| Crystal | System | Functional | Remark | Result |
|---|---|---|---|---|
| clean, unfunctionalized surface of amorphous HfO2 | reaction Mo(CO)6 → Mo(CO)5* + CO, surface cell area 1.19 nm² | r²SCAN+rVV10 | this method missed its lab check on barriers; one patch of a glass that a learned potential made | activation barrier (from the adsorbed state) 0.93 eV; transition-state energy (relative to the separated reactants) -0.24 eV |
| pristine (100) surface of TiN | reaction MoO2(acac)2 → MoO2(acac)* + acac* (MoO2(acac)2 = bis(acetylacetonato)dioxomolybdenum), surface cell area 1.78 nm² | rev-vdW-DF2//r²SCAN+rVV10 | r2SCAN+rVV10 missed its lab check on barriers; a higher saddle may lie on the way; crowded by its periodic images; the adsorbed molecule has a nearly broken bond; the saddle may be that of another motion | activation barrier (from the adsorbed state) 0.92 eV |